| Crystal | Symmetry | Theory | Mean density of states in a window of roughly ±0.4 eV centred on EF [states/eV per atom] |
|---|---|---|---|
| I₄MoO | I4/m | LDA | 0.504 |
| AlZn₇ | Fm3̄m | HISS | 0.263 |